Calculated properties

LDA gives wurtzite Al0.75Sc0.25N with In on 2.08% of the cation sites (stress-free, one quasi-random Al35Sc12InN48 cell) (remark: the same calculation in r2SCAN+rVV10 missed its lab check) an ε∞,⊥ of 5.19 and a high-frequency dielectric constant parallel to the c axis of 5.46.
PBEsol ΔSCF on r2SCAN+rVV10 geometries predicts that a Hf atom (in C3H8HfN; bonded to N, and to 4 O of the surface) of the adsorbed product of the step O-H* + (O)2Hf(NEtMe)2* → (O)3Hf(NEtMe)* + HNEtMe (earlier: Hf(NEtMe)4 binds at O-H and loses NEtMe as HNEtMe, then the grafted group loses NEtMe as HNEtMe to another O-H) on SiO₂ (amorphous, 4.1 surface OH per nm²) (0.69 nm⁻² coverage) (remark: not checked against measurements; one small patch, and a learned potential made the glass; the surface is metastable, as it has a lower form; the product may have lower forms; less sure for a transition metal in a compound) has a Hf 4f7/2 core-level shift (CLS) referenced to Hf coordinated by 4 N in the free Hf(NEtMe)4 molecule of 2.24 eV.